First-principles data

At the TASK on r2SCAN geometries level, AlSb (F-43m) with Sn replacing 3.12% of the Al atoms (5.4×10²⁰ cm⁻³) (periodic array of neutral dopants, at the undoped r2SCAN+rVV10 lattice, no spin-orbit coupling) (remark: not checked against measurements) shows an energy of the L valley above the CBM (undoped) of 0.373 eV, a Γ-valley energy relative to the conduction band minimum in the undoped host of 0.956 eV and a change in Γ-valley energy upon doping, measured from the conduction band edge of -0.095 eV. At the DFT (r2SCAN) level, GaAs (F-43m) with Sn replacing 1.56% of the As atoms (3.4×10²⁰ cm⁻³) (periodic array of neutral dopants, at the undoped r2SCAN lattice, no spin-orbit coupling) (remark: not checked against measurements; its carriers are neither clearly free nor bound) shows an energy of the L valley above the CBM (undoped) of 0.410 eV and a conduction valley shift (E<sub>L</sub> − E<sub>c</sub>)_doped − (E<sub>L</sub> − E<sub>c</sub>)_undoped of -0.012 eV. At the DFT (r2SCAN) level, GaP (F-43m) with Sn replacing 3.12% of the Ga atoms (7.7×10²⁰ cm⁻³) (periodic array of neutral dopants, at the undoped r2SCAN lattice, no spin-orbit coupling) (remark: not checked against measurements) shows an energy of the L valley above the CBM (undoped) of 0.184 eV, a conduction valley shift (E<sub>L</sub> − E<sub>c</sub>)_doped − (E<sub>L</sub> − E<sub>c</sub>)_undoped of 0.013 eV, a Γ-valley energy relative to the conduction band minimum in the undoped host of 0.486 eV and a change in Γ-valley energy upon doping, measured from the conduction band edge of 0.005 eV.